DFT results

LDA run on VRhBa2O6 (Fm-3m, no. 225) finished: polycrystalline Poisson's ratio ν (Hill average) = 0.286, longitudinal wave speed c_L in a polycrystal = 6.805 km/s, aggregate shear-wave velocity V_S = 3.724 km/s, Debye temperature from elastic wave velocities = 541.4 K
PBEsol run on PtRhIr2 (Pmm2, no. 25) finished: polycrystalline Poisson's ratio ν (Hill average) = 0.267, longitudinal wave speed c_L in a polycrystal = 5.415 km/s, aggregate shear-wave velocity V_S = 3.054 km/s, Debye temperature from elastic wave velocities = 418.3 K
PBEsol run on InAuZr (F-43m, no. 216) finished: polycrystalline Poisson's ratio ν (Hill average) = 0.303, longitudinal wave speed c_L in a polycrystal = 4.376 km/s, aggregate shear-wave velocity V_S = 2.326 km/s, Debye temperature from elastic wave velocities = 275.9 K
HSE06 run on V2MoIr (Fm-3m) finished: polycrystalline Poisson's ratio ν (Hill average) = 0.300, longitudinal wave speed c_L in a polycrystal = 6.248 km/s, aggregate shear-wave velocity V_S = 3.342 km/s, Debye temperature from elastic wave velocities = 464.6 K